[PBEsol] ZrY2PbO6 (R32): formation energy from the elements = -2.87 eV per atom